DFT results

According to r2SCAN+U, CsCrV2O7 (P2/c, monoclinic) has a calculated least direct gap slope with log volume of 0.95 eV, a log moment slope with log volume of 0.08 and a hydrostatic bulk modulus of 57.6 GPa.